According to r2SCAN, the Σ5 (001) twist grain boundary in CsCl-type NiAl (remark: not checked against measurements) has a work of separation into two free surfaces of 3.83 J/m².
At the r2SCAN-D4//ωB97X-D3(BJ) level, the electron-induced loss of a singly charged oxygen cation from gas-phase SOF3 leaving neutral SF3 and 2 free electrons (remark: not checked against measurements) shows a thermochemical onset at 0 K of 17.91 eV.
According to optB88-vdW//rev-vdW-DF2, the reaction CH3* → CH2* + H* on Si-terminated C54-TiSi2(111) (remark: the same calculation in rev-vdW-DF2 missed its lab check) has an activation barrier relative to the adsorbed reactant of 0.91 eV.
According to rev-vdW-DF2//r2SCAN+rVV10, the etch step (*O)3Si(OH) + HI(g) → (*O)3SiI + H2O(g) (HI replacing OH) on amorphous SiO2 with 4.1 OH per nm² (at a site where one Si atom starts bonded to O at 1.59, O at 1.61, O at 1.64, O at 1.65 Å, 1.45 nm² cell) (remark: not checked against measurements; one patch of a glass that a learned potential made; one site of one small amorphous model; the surface is metastable, as it has a lower form) has an E_ads before reaction (negative = bound) of -0.37 eV, an overall reaction energy, separated reactants to separated products of 0.76 eV, a reaction energy with products still adsorbed, relative to the separated reactants of 0.15 eV and an energy of the desorbed gaseous product relative to its adsorbed state of 0.61 eV.